Computed values

hydroxylated α-cristobalite SiO₂(101) with 4.9 single silanols per nm², reaction O-WCl4* + GeH4 → O-WHCl3* + GeH3Cl (ligand swap with a co-reactant; following O-H* + WCl5 → O-WCl4* + HCl; the grafted W is bonded to one O and one OH of the surface), 1.63 nm² surface cell; HSE06-D3(BJ)//r²SCAN+rVV10 with a ωB97M-V cluster correction (remark: not checked against measurements); adsorption energy before reaction, E(adsorbed) − E(separated) -0.31 eV; ΔE_rxn from the separated reactants to the separated products 0.28 eV; reaction energy ΔE, separated reactants → adsorbed products (before desorption) -0.10 eV; desorption energy of the volatile product 0.38 eV
unpassivated silicon (100) in the p(2×2) tilted-dimer structure, O atom (in OH; bonded to H, and to Si of the surface) of reacted SiMe3(OH) (split into C3H9Si (on Si) and OH (on Si)), θ = 0.85 nm⁻²; r²SCAN on r²SCAN+rVV10 geometries (remark: other products may be lower); ground-state QTAIM charge of O -1.43 e; q_Bader(O) with the core hole (hole charge included) -0.88 e; ΔN_Bader of the adsorbate (core-hole state minus ground state, overestimates charge transfer) 0.13
half-Heusler BiNiMg (space group F-43m), r2SCAN-relaxed structure; r2SCAN; resistivity–mean free path product, constant-λ approximation 11.2 ×10⁻¹⁶ Ω m²
4H-silicon carbide, Al hopping between interstitial positions, path: the lowest for long-range travel within one plane, charge +1; HSE06 (remark: a rival form or path lies close; not checked against measurements); migration volume (positive if pressure raises the barrier) 0.8 Å^3; slope of migration energy vs. tensile biaxial strain in the (001) plane -147 meV/%; smallest signed change in migration barrier per unit tensile strain over all orientations, uniaxial stress along [100] -156 meV/%; highest change in migration barrier per unit tensile strain over all orientations, uniaxial stress along [100] 72 meV/%
transition state of the gas-phase protolysis MoH2Cp2 + CH3OH → MoH(CH3O)Cp2 + H2, singlet-state reaction; ωB97X-D3(BJ); Mo···H separation in the bond undergoing cleavage 2.43 Å; MBO of the breaking Mo–H bond 0.39; H···O separation in the bond undergoing cleavage 1.21 Å; MBO of the breaking H–O bond 0.38; length of the developing molybdenum–oxygen bond 2.60 Å; Mayer bond order of the developing molybdenum–oxygen bond 0.32
gas-phase dissociative ionization e⁻ + InH2(OEt) → InH2 + OEt⁺ (rearranged) + 2 e⁻; ωB97M-V//ωB97X-D3(BJ) (remark: not checked against measurements); reaction threshold energy from thermochemistry at 0 K 9.56 eV
gaseous SiMe(OH)3, name: trihydroxy(methyl)silane; binary-encounter-Bethe (BEB) theory on Hartree-Fock orbitals with an ωB97M-V threshold (remark: not checked against measurements); 100 eV total electron ionisation (EI) cross-section 10.3 Å²; 200 eV total electron ionisation (EI) cross-section 8.64 Å²; 500 eV total electron ionisation (EI) cross-section 5.30 Å²; 1000 eV total electron ionisation (EI) cross-section 3.27 Å²
reaction CH* → C* + H* on Ni-terminated δ-Ni2Si(100) (axes b < a < c); optB88-vdW//rev-vdW-DF2 (remark: not checked against measurements); reaction energy for separately adsorbed reactants and products 0.80 eV
single gas-phase pair of neutral Li and Co atoms, head-on approach along the lowest potential curve found, at the stated c.m. energy; scalar-relativistic r²SCAN (remark: not checked against measurements); distance of closest approach at 300 eV 0.4157 Å; distance of closest approach at 1000 eV 0.2599 Å; distance of closest approach at 3000 eV 0.1512 Å
one H2 molecule on free-standing graphene with a divacancy whose 4 rim atoms are replaced by O, in its physisorption well; r²SCAN+rVV10; H-H bond length in the molecule 0.745 Å; displacement of the most displaced sheet atom 0.01 Å; net spin magnetic moment μs 0.00 Bohr magnetons
tin monophosphide (SnP) (space group I4mm); r²SCAN with spin–orbit coupling (remark: not checked against measurements); ρ₀λ product along a (constant mean free path approximation) 8.98 ×10⁻¹⁶ Ω m²; resistivity–mean free path product for transport along c, constant-λ approximation 70.4 ×10⁻¹⁶ Ω m²; (ρ₀λ)_avg, average over transport directions, constant mean free path 12.7 ×10⁻¹⁶ Ω m²
aqueous cleavage of the Ga-N bond of [Ga(OH)3-NH2]⁻ (a cluster model of GaN in an alkali) by HF with H3O⁺, 3 more waters included explicitly, 1 mol dm⁻³ etchant with its components already associated, metal first takes up the new ligand; ωB97M-V/SMD//B3LYP-D4 (remark: this method missed its lab check; includes the metal's uptake of water; the metal may hold too few waters); electronic energy of the entrance-channel complex relative to the separated-reactant asymptote -196.9 kJ/mol; electronic energy of the first transition state (Ga-F bond formation) relative to the separated reactants -189.1 kJ/mol; reaction intermediate electronic energy (bond not yet cleaved, incoming non-water group coordinated to the metal, zero at infinitely separated reactants) -222.1 kJ/mol; relative electronic energy of TS2 (Ga-N scission, separated reactants as zero) -178.0 kJ/mol; electronic energy of the product complex relative to the isolated reactants -226.7 kJ/mol
gaseous SnMe2(iPr), name: isopropyldimethyltin; ωB97M-V without VV10//ωB97X-D3(BJ); permanent electric dipole moment 0.35 D
the reaction N2* → 2 N* on Rh(111) precovered with 6.0 N per nm², 1.01 nm² cell; harmonic transition-state theory on rev-vdW-DF2 (remark: this method missed its lab check on clean surfaces' barriers; the layer rearranges into a lower form than its reference; the layer has a lower arrangement that the search missed); base-10 logarithm of the per-site reverse rate constant in s⁻¹ at 300 °C and unit coverages -2.8
InGaZnO₄ (amorphous, 6.9 surface OH per nm²), surface Ga atom (bonded to 3 O, and to Cl of the adsorbate; 1.3 Å below the adsorbate-free surface's top heavy atom) beside reacted Si2Cl6 (split into Cl5Si2 (on O) and Cl (on Ga)), θ = 0.86 nm⁻²; r²SCAN+rVV10 (remark: one small patch, and a learned potential made the glass; the surface is metastable, as it has a lower form; other products may be lower); shortest Ga–O bond length 1.82 Å; longest Ga–O bond 1.89 Å; r(Ga_surf–Cl_ads) 2.19 Å
amorphous Si3N4 with 4.3 NH2 and 4.3 NH per nm², reaction CoCp(CO)2 → CoC7H5O2* (in which the surface's Si-N bond parts; CoCp(CO)2 = dicarbonyl(cyclopentadienyl)cobalt), 1.16 nm² cell, gas at 10 Pa; transition-state theory on r²SCAN+rVV10 (remark: this method missed its lab check on sticking probabilities; its edge-sharing tetrahedra may be unusually reactive; one patch of a glass that a learned potential made; the product can fall back, so it assumes a further step that takes 1 s; the slab has a lower form; with estimated vibrations); log10 of the net turnover frequency in s⁻¹ at 150 °C, neglecting competing reactions -12.5; log10 of the net turnover frequency in s⁻¹ at 250 °C, neglecting competing reactions -10.6; log10 of the net turnover frequency in s⁻¹ at 350 °C, neglecting competing reactions -9.5; log10 of the net turnover frequency in s⁻¹ at 450 °C, neglecting competing reactions -10.0
SiH₃SiH₂* → SiH₃* + SiH₂* on Si-terminated CoSi₂(111); harmonic transition-state theory on rev-vdW-DF2 (remark: this method missed its lab check on barriers; no saddle was found on the path); base-10 logarithm of the per-site reverse rate constant in s⁻¹ at 300 °C and unit coverages 9.4
CaAuIn2 (space group Cmcm), r2SCAN structure, axes a < c < b; LAK + Boltzmann transport with a constant mean free path (remark: not checked against measurements); transverse ordinary magnetoresistance Δρ/ρ0 (three-axis mean, B × mean free path = 100 T·nm) 1.6 %; transverse ordinary magnetoresistance Δρ/ρ0 (three-axis mean, B × mean free path = 1000 T·nm) 33 %; orbital Δρ∥/ρ0 averaged over three axes at Bℓ = 100 T·nm 0.66 %; orbital Δρ∥/ρ0 averaged over three axes at Bℓ = 1000 T·nm 14 %
SiHCl3 adsorbed on Si-terminated hexagonal MoSi2(10-11); rev-vdW-DF2; adsorption-induced change in zero-point energy 0.02 eV; q_ads (Bader) -0.04 e; adsorption-induced work function shift Δφ for a surface area of 1.07 nm² per adsorbate -0.37 eV; harmonic ν_max of the adsorbate 2233 1/cm
monoclinic HfO2 (space group P21/c), Mg on Hf's site next to N on O's site, charge +2, spin 1/2, on the O site with 3 Hf at a mean 2.08 Å, about C1 symmetry, nucleus: Hf with 6 O at 2.00 to 2.26 Å and 1 N at 2.61 Å, 2.61 Å from the atom with the most spin; PBEsol on HSE06 geometries; site spin magnetisation (Voronoi-cell integration) 0.030 electrons
amorphous InGaZnO_x (In/Ga/Zn molar ratio 5/1/6), O atom (bonded to 3 In and 1 Zn; 3.07 Å from the defect) at interstitial H (charge -1; as H on metal; nearest metals Zn at 1.7 Å, In at 2.0 Å, In at 2.8 Å, In at 3.0 Å and Zn at 3.1 Å); HSE06 on r²SCAN geometries (remark: such values missed their lab check; a learned potential made the glass; usually not the lowest form at this charge); ¹⁷O QCC (C_Q) 1.44 MHz
P at the coincidence interface of Ir(111) with N-terminated TiN(111), one solute atom per 1.02 nm², matched at 16:13 surface cells, rotated by 13.9°, TiN strained by 0.8% and 0.8%; RPBE (remark: the same calculation in r2SCAN missed its lab check; an idealized interface, with no sites tried inside the TiN); free-surface minus interface segregation energy per solute atom (Rice-Wang, negative = embrittling), with the solute on the TiN fracture surface -0.04 eV
the aqueous oxidation of the Si-Si bond of Si(AsH2)(SiH3)(OH)-SiH3 (a cluster model of silicon with arsenic) by peracetic acid, 3 further explicit waters, etchant at 1 mol/L, multistep oxidation; PBE0-D3(BJ)/SMD//B3LYP-D4 (remark: this method missed its lab check); Gibbs energy of activation at 25 °C taken as the largest increase from the reactants or any preceding minimum 76.5 kJ/mol; per-bond log10 TST rate (rate in s⁻¹) for 1 M etchant at T = 25 °C -0.6
2H-MoSe₂ (space group P63/mmc) with As replacing 2.08% of the Se atoms (6.7×10²⁰ cm⁻³), layered bulk, neutral dopants in a periodic supercell, undoped r2SCAN+rVV10 lattice parameters, without SOC; LAK on r²SCAN+rVV10 geometries (remark: the same calculation in HSE06 missed its lab check); optical effective mass of the undoped host at the same hole concentration in the rigid-band approximation 0.992 m_0; unscreened intraband plasma energy ħω_p of the dopant-free host with the Fermi level rigidly shifted to the same hole density 0.967 eV